Simulation summary

At the GGA-PBEsol level, FeB-type YPt in Pnma, No. 62 (r2SCAN structure, axes b < c < a) shows a ballistic-limit conductance per cross-sectional area, current crossing the (001) plane of 0.372 ×10¹⁵ S/m², a ballistic-limit conductance per cross-sectional area, current crossing the (100) plane of 0.491 ×10¹⁵ S/m², a ballistic-limit conductance per cross-sectional area, current crossing the (010) plane of 0.537 ×10¹⁵ S/m², a ballistic-limit conductance per cross-sectional area, current crossing the (110) plane of 0.520 ×10¹⁵ S/m², a ballistic-limit conductance per cross-sectional area, current crossing the (101) plane of 0.420 ×10¹⁵ S/m² and a ballistic-limit conductance per cross-sectional area, current crossing the (011) plane of 0.463 ×10¹⁵ S/m².